First-principles data

When a full inhibitor layer of butanoic acid (bound by nPrCOOH → C4H7O* + O* + ½ H2) on clean (110) facet of Mo (supercell area 1.54 nm², surface density 3.9 molecules per nm²) is calculated with r2SCAN+rVV10 (remark: this method missed its lab check on layers' densities and losses; the first product reacted further), the mean reaction energy per molecule is -3.62 eV and the reaction energy of putting back the most weakly held molecule is -2.83 eV. We ran ωB97M-V//r2SCAN+rVV10 on a full inhibitor layer of butylsilane (bound by SiH3(nBu) + H* → SiC4H11* + H2) on amorphous Al2O3 surface with an OH density of 7.2 nm⁻² (supercell area 1.11 nm², surface density 2.7 molecules per nm²) (remark: r2SCAN+rVV10 missed its lab check on layers' densities and losses; one patch of a glass that a learned potential made; sensitive to the site; the slab has a lower form) and found that its mean reaction energy per molecule is -1.48 eV and its reaction energy of putting back the most weakly held molecule is -1.24 eV. When a full inhibitor layer of HCOOH (bound by HCOOH + OH* → CHO2* + H2O) on amorphous SiO2 surface with an OH density of 4.1 nm⁻² (supercell area 1.45 nm², surface density 4.1 molecules per nm²) is calculated with rev-vdW-DF2//r2SCAN+rVV10 (remark: r2SCAN+rVV10 missed its lab check on layers' densities and losses; one patch of a glass that a learned potential made; the full layer is unfavourable at 200 °C and 100 Pa; the slab has a lower form), the mean reaction energy per molecule is 0.28 eV and the reaction energy of putting back the most weakly held molecule is 0.43 eV. When a full inhibitor layer of hexanethiol (bound by HexSH + OH* → C6H13S* + H2O) on amorphous HfO2 surface with an OH density of 6.7 nm⁻² (supercell area 1.19 nm², surface density 4.2 molecules per nm²) is calculated with HSE06-D3(BJ)//r2SCAN+rVV10 (remark: r2SCAN+rVV10 missed its lab check on layers' densities and losses; one patch of a glass that a learned potential made; the full layer is unfavourable at 200 °C and 100 Pa), the mean reaction energy per molecule is -0.37 eV and the reaction energy of putting back the most weakly held molecule is -0.14 eV. We ran RPBE//r2SCAN+rVV10 on a full inhibitor layer of benzoic acid (bound by PhCOOH → C7H5O2* + ½ H2) on clean (111) facet of Cu (supercell area 1.48 nm², surface density 5.4 molecules per nm²) (remark: r2SCAN+rVV10 missed its lab check on layers' densities and losses) and found that its mean reaction energy per molecule is 0.92 eV and its reaction energy of putting back the most weakly held molecule is 3.26 eV. We ran r2SCAN+rVV10 on a full inhibitor layer of HCOOH (bound by HCOOH + NH2* → CHO2* + NH3) on non-crystalline Si3N4 with 4.3 surface NH2 and 4.3 surface NH per square nanometer (supercell area 1.16 nm², surface density 4.3 molecules per nm²) (remark: this method missed its lab check on layers' densities and losses; one patch of a glass that a learned potential made; the slab has a lower form) and found that its mean reaction energy per molecule is -0.49 eV and its reaction energy of putting back the most weakly held molecule is -0.39 eV. When a full inhibitor layer of C6H6 (bound by C6H6 → C6H6*) on clean (0001) facet of Ru (supercell area 1.57 nm², surface density 2.5 molecules per nm²) is calculated with RPBE//r2SCAN+rVV10 (remark: r2SCAN+rVV10 missed its lab check on layers' densities and losses), the mean reaction energy per molecule is -0.12 eV and the reaction energy of putting back the most weakly held molecule is 0.53 eV. We ran r2SCAN+rVV10 on a full inhibitor layer of butyl(dimethylamino)dimethylsilane (bound by SiMe2(nBu)(NMe2) → SiC8H20N* + ½ H2) on clean (110) facet of W (supercell area 1.48 nm², surface density 2.0 molecules per nm²) (remark: this method missed its lab check on layers' densities and losses) and found that its mean reaction energy per molecule is -1.48 eV and its reaction energy of putting back the most weakly held molecule is -0.94 eV. We ran rev-vdW-DF2//r2SCAN+rVV10 on a full inhibitor layer of butylsilane (bound by SiH3(nBu) → SiC4H11* + ½ H2) on TiN (100), bare (supercell area 1.78 nm², surface density 5.6 molecules per nm²) (remark: r2SCAN+rVV10 missed its lab check on layers' densities and losses; its electronic state is in doubt; the full layer is unfavourable at 200 °C and 100 Pa) and found that its mean reaction energy per molecule is -0.41 eV and its reaction energy of putting back the most weakly held molecule is -0.28 eV.